crystal	symmetry	system	method	remark	result
Ca4Cu3NiSi8	C2/m	-	r2SCAN meta-GGA	-	average volume per atom 18.0 Å³/atom
RuIr$_{2}$Co$_{9}$	P-6m2, hexagonal	substitutional Fe on the Co site (FeCo) (site 5 of 5), 11.1% Fe	PBEsol+DMFT	-	largest persistent d-electron local moment in the paramagnet 0.796 Bohr magnetons; largest unscreened (instantaneous) d-shell local moment 2.002 Bohr magnetons
Pd2Te3	R-3c	(10-11) surface, 5.8 Å film	HSE06 hybrid DFT	doubtful: it includes the strain energy of another functional's geometry	surface energy γ 0.41 J m-2
Ti$_{3}$W$_{4}$ (0001)	R-3m, rhombohedral	6.3 Å film	r²SCAN+SOC	-	work function 4.38 eV
Y$_{2}$PdGe (010)	Amm2, orthorhombic	7.7 Å film	HSE06 hybrid DFT	-	work function 3.36 eV
Mg3Y3CuZnAl	P-6	Sc substituting for Y, 1 in 9	PET-MAD-S 1.6 (machine-learned potential)	-	substitution energy E$_{sub}$ 0.30 eV
LaPd$_{2}$Ga (11-20)	R-3m, rhombohedral	8.8 Å film	HSE06 hybrid DFT	doubtful: it includes the strain energy of another functional's geometry	surface energy γ 1.15 J m-2
Ti$_{2}$Rh$_{5}$Si	Pbam, orthorhombic	-	GGA-PBEsol	-	formation energy per atom -0.92 eV per atom
Fr$_{2}$LiInCl$_{6}$	Fm-3m, cubic	substitutional Si on the In site (SiIn), 1 in 4	r²SCAN+D4	-	calculated widest band gap in the vicinity of the Fermi level 2.435 eV; calculated energy separation between the highest filled and lowest empty states 0.453 eV
MgLa$_{2}$N$_{2}$	I4/mmm, tetragonal	-	GGA-PBEsol	without LO-TO splitting	ω$_{max}$(Γ) 403 cm^-1
Ag$_{2}$AlTe$_{3}$	Cc, monoclinic	substitutional Cl on the Te site (ClTe) (site 3 of 3), 1 in 18	r²SCAN+SOC	doubtful: it includes the strain energy of another functional's geometry	substitution energy E$_{sub}$ -1.45 eV
W2CoNi	C2/m	-	MACE-MPA-0 (machine-learned potential)	without LO-TO splitting	ω$_{max}$(Γ) 190 cm^-1
Rh$_{2}$Pt	P-3m1, trigonal	substitutional Ir on the Pt site (IrPt), 1 in 9	GGA-PBEsol	-	substitution energy E$_{sub}$ 0.08 eV
CuGePS	R3m	(11-20) surface, 3.7 Å film	HISS	-	EA 3.95 eV
BaPb2I6	R-3m	neutral I vacancy (site 3 of 3), 36-atom cell, from the pure elements	MACE-MPA-0+D3(BJ) (machine-learned potential)	-	ΔE$_{f}$ 2.65 eV
MgTiZn2	P4/mmm	In substituting for Zn, 1 in 16	HSE06 hybrid DFT	-	substitution energy E$_{sub}$ 0.17 eV
La$_{2}$ZnVO$_{6}$ (11-20)	R-3, rhombohedral	5.6 Å film	PET-OMat-S (machine-learned potential)	-	surface energy γ 0.66 J m-2
AgCd2GaS4	Pmn21	Au substituting for Ag, 1 in 4	HSE06 hybrid DFT	-	a-axis lattice constant 8.241 Å; unit-cell parameter b 6.928 Å; lattice constant c 6.655 Å; average of the 4 shortest interatomic distances from the doping site 2.701 Å; ΔV/V (per-atom volumes) 0.309 %
LiLa2RuO6	P21/c	neutral La-on-Ru antisite, 40-atom cell	PBE0	not the ground state	calculated widest band gap in the vicinity of the Fermi level 1.680 eV; calculated energy separation between the highest filled and lowest empty states 0.778 eV; net magnetic moment of the simulation cell (spin only) 7 Bohr magnetons; maximum local spin moment 1.785 Bohr magnetons
Mg$_{2}$VO$_{4}$	Fd-3m, cubic	substitutional Nb on the Mg site (Nb$_\text{Mg}$), 1 in 8	HSE06 hybrid DFT	-	N(E) within ~0.4 eV of E$_{F}$ 0.083 states/eV per atom; spin polarisation near the Fermi level 100 %; net magnetic moment of the simulation cell (spin only) 7 Bohr magnetons; maximum local spin moment 1.562 Bohr magnetons
8H-SiC	P6$_{3}$mc, hexagonal	substitutional Se on the C site (SeC) (site 4 of 4), 12.5% Se	TM	doubtful	net magnetic moment of the simulation cell (spin only) 0.169 Bohr magnetons; maximum local spin moment 0.071 Bohr magnetons
ZrO$_{2}$	Pca2$_{1}$, orthorhombic	substitutional Y on the Zr site (YZr), 1 in 8	r2SCAN meta-GGA	-	substitution energy E$_{sub}$ 2.39 eV
CsRb3K2Bi2	P3m1, No. 156	neutral K antisite on the Rb site (next to 4 Bi, 1 Cs, 3 K and 3 Rb), calculated in a cell of 32 atoms	LC-ωPBE	-	calculated widest band gap in the vicinity of the Fermi level 4.322 eV; calculated energy separation between the highest filled and lowest empty states 4.322 eV
Janus SnSSe	P3m1	-	rev-vdW-DF2	-	a-axis lattice constant 3.777 Å; lattice constant c 5.982 Å